Simulation summary

Crystal & Case & Method & Remark & Result \\
\hline
gaseous Al(MeCp) & name: (methylcyclopentadienyl)aluminium & G0W0@ωB97X-D3(BJ)//ωB97X-D3(BJ) & not checked against measurements & binding energy of occupied level 2 counted down from the HOMO, degenerate levels counted once 9.0 eV; binding energy of occupied level 3 counted down from the HOMO, degenerate levels counted once 9.2 eV; binding energy of occupied level 4 counted down from the HOMO, degenerate levels counted once 12.7 eV; binding energy of occupied level 5 counted down from the HOMO, degenerate levels counted once 13.1 eV; binding energy of occupied level 6 counted down from the HOMO, degenerate levels counted once 13.8 eV; binding energy of occupied level 7 counted down from the HOMO, degenerate levels counted once 14.0 eV \\
rock salt ZnO with Li on 4.17% of the cation sites and compensating vacancies on 2.08% of the O sites & stress-free, one quasi-random Zn46Li2O47 cell & LDA & the same calculation in r2SCAN+rVV10 missed its lab check & energy relative to the wurtzite-type (B4) structure 177.0 meV per formula unit \\
(Sr, Ge) co-doped layered hexagonal AlN with 12.5% Sr and 12.5% Ge on the cation sites, layers held flat & stress-free, Al$_{36}$Sr$_6$Ge$_6$N$_{48}$ SQS supercell, one configuration & LDA & not checked against measurements & cell parameter a 3.397 Å; unit-cell edge c 4.294 Å \\
substitutional Zr at a site 3.9 Å below the Pd(100) surface & - & RPBE on rescaled rev-vdW-DF2 geometries & the same calculation in rev-vdW-DF2 missed its lab check on pure metals & reaction energy ΔE for host + Zr(s) → Zr-substituted host + Pd(s) -3.84 eV \\